DFT results

According to RPA@PBEsol, ZrCo3B [No. 221] (remark: doubtful: it includes the strain energy of another functional's geometry) has a ΔEf of -0.32 eV per atom.
At the HSE level, CoTlSi [No. 11] shows a computed E_gap of 0.00 eV.